Calculated properties

formula	case	method	remark	result
SiGe oxide etching by aqueous HF plus H3O⁺ (cluster Ge(OH)F2-OSiH3, Ge-O bond broken)	3 further explicit waters, etchant at 1 mol/L, its parts already together, an alternative to the lowest path found, associative path	r²SCAN-D4/SMD//B3LYP-D4	this method missed its lab check; rough, as a constrained structure stands in for a saddle	Gibbs free energy barrier at 25 °C (largest rise from the reactants or any preceding minimum) 53.8 kJ mol⁻¹
H3PO4 attack on a Ge(OH)3-OSiH3 cluster representing oxidized SiGe with Ge–O bond rupture in aqueous medium	1 further explicit water, etchant at 1 mol/L, associative path	PBE0-D3(BJ)/SMD//B3LYP-D4	this method missed its lab check	Gibbs free energy barrier at 25 °C (largest rise from the reactants or any preceding minimum) 37.7 kJ mol⁻¹; log10 k (Eyring, per bond, k in s⁻¹, 25 °C, 1 M etchant) 6.2